{"compound": "Pb2Si3Ge3", "space_group": "No. 8", "method": "r2SCAN+SOC", "remark": "doubtful: it includes the strain energy of another functional's geometry", "energy of mixing from PbSi3 and PbGe3 in the C2/m structure [meV/atom]": 13.62}